Calculated properties

DFT (LDA) predicts that h-BN-like AlN with 25% Sc substitution on the cation sublattice, layers constrained to be planar (in-plane cell vectors of the wurtzite phase's (0001) plane scaled by +3% biaxial strain, one special quasi-random Al36Sc12N48 cell) (remark: not checked against measurements) has an energy relative to the wurtzite film of 60.3 meV per formula unit.
DFT (r2SCAN) predicts that h-BN-like ZnO with 33.3% Mg substitution on the cation sublattice, layers constrained to be planar (in-plane cell vectors of the wurtzite phase's (0001) plane scaled by +1% biaxial strain, one special quasi-random Zn32Mg16O48 cell) (remark: not checked against measurements) has an energy relative to the wurtzite film of 151.7 meV per formula unit.